First-principles data

Task: estimate the binary-encounter-Bethe (BEB) theory on Hartree-Fock orbitals with an ωB97M-V threshold result for gaseous ZrOI (name: iodooxozirconium) (remark: not checked against measurements; Hartree-Fock's electronic state may differ from DFT's).
Answer: peak total electron-impact ionization cross section 11.8 Å² and electron energy at the peak of the ionization cross section 60 eV

Q: What does ωB97M-V//r2SCAN+rVV10 give for the etch reaction CoCl2(s) + CO(g) → CoCl2(CO)(g) of bulk CoCl2 (space group R-3m) (remark: only r2SCAN+rVV10 has a lab check's verdict; another spin state is close in energy)?
A: The overall reaction energy per atom removed is 2.60 eV.

Q: What does r2SCAN-D4//ωB97X-D3(BJ) give for the gas-phase reaction MoH2Cp2 + SiH3OSiOSiH3 → MoH(SiH(OSiH3)2)Cp2 (second reactant: a molecular model of a twofold Si, which is a silylene; surface modeled: silica) (remark: not checked against measurements)?
A: The activation enthalpy at 298 K (from separated reactants, singlet path) is -20.2 kJ/mol.

Task: estimate the optB86b-vdW on r2SCAN geometries result for vacancy-assisted Ni migration in cubic AlRu (space group Pm-3m) (substitutional on the Ru site, paired with V_Ru) (remark: the same calculation in r2SCAN missed its lab check).
Answer: activation energy of diffusion at a fixed vacancy concentration 2.17 eV

Task: estimate the DFT-HSE06 result for H on Se's site in free-standing monolayer 1T-HfSe2 (remark: depends on the cell's size; not checked against measurements).
Answer: formation energy when neutral (from H2 gas and solid Se) 2.59 eV

Q: What does DFT (LDA) give for wurtzite AlN with B on 20.8% of the cation sites (stress-free, one quasi-random Al38B10N48 cell) (remark: the same calculation in r2SCAN+rVV10 missed its lab check)?
A: The optical permittivity perpendicular to c is 4.62 and the optical permittivity along c is 4.82.

Q: What does scalar-relativistic Hartree-Fock give for a single gas-phase pair of neutral Ne and Cl atoms (most stable electronic state found within the spin-unrestricted approach) (remark: unlike r2SCAN's)?
A: The net number of unpaired spins (0.125 Å apart) is 1, the net number of unpaired spins (0.15 Å apart) is 1, the net number of unpaired spins (0.2 Å apart) is 1, the net number of unpaired spins (0.35 Å apart) is 3 and the net number of unpaired spins (0.4 Å apart) is 3.

Q: What does DFT-r2SCAN give for an O atom (bonded to 2 In and 1 Ga; 3.29 Å from the defect) at an O vacancy (charge 0; the missing O was bonded to 2 Ga and 1 Zn; nearest metals Zn at 1.4 Å, Ga at 1.7 Å, Ga at 2.8 Å, Ga at 3.6 Å and In at 3.7 Å) in low-density amorphous structure of InGaZnO4 at 5.24 grams per cubic centimetre (remark: not checked against measurements; a learned potential made the glass; with the core hole its sign may differ)?
A: The initial-state O 1s binding-energy shift (relative to its element's mean in the defect-free film) is 0.14 eV and the initial-state O 1s binding-energy shift (relative to the same atom without the defect) is -0.17 eV.